Simulation summary

[DFT (r2SCAN)] rhombohedral Ni2 Pd1 Sc4 Zn1 (space group R-3m, #166): intensity reflection coefficient at 450 nm = 38 %, intensity reflection coefficient at 550 nm = 38 %, intensity reflection coefficient at 633 nm = 38 %, intensity reflection coefficient at 650 nm = 39 %
[DFT (r2SCAN)] orthorhombic Co1 Ir1 Ru1 W1 (space group Pmmm, #47): intensity reflection coefficient at 450 nm = 65 %, intensity reflection coefficient at 550 nm = 68 %, intensity reflection coefficient at 633 nm = 69 %, intensity reflection coefficient at 650 nm = 69 %